Computed values

1. Sr2TiFeO6 [Fm-3m, cubic]: MACE-MPA-0 (machine-learned potential) bulk modulus 129 GPa